Computed values

In the lab, Sb2O5 (C2/c) shows a density of 6.7 g/cm³ and a cohesive energy of 4.2 eV per atom. With DFT (r2SCAN), we obtain for monoclinic Sb<sub>2</sub>O<sub>5</sub> [C2/c] (non-spin-polarized) a crystal density of 6.65 g/cc and an atomisation energy per atom of 4.17 eV/atom.
With DFT (r2SCAN), we obtain for the (101) face of tetragonal AlGaZnS<sub>4</sub> [I-4] (remark: may be polar) a surface energy of 0.7 J m⁻².
Calculations on the (100) face of zircon-type TaBO<sub>4</sub> (against: InP) with DFT (r2SCAN) yield an E<sub>vac</sub> − E<sub>VBM</sub> (semilocal DFT) of 8.18 eV and a semilocal EA of 4.14 eV.
Calculations on trigonal In<sub>3</sub>Ge<sub>2</sub>Se<sub>6</sub> [P312] (non-spin-polarized) with HSE06+D3 yield a calculated band gap of 0.0 eV.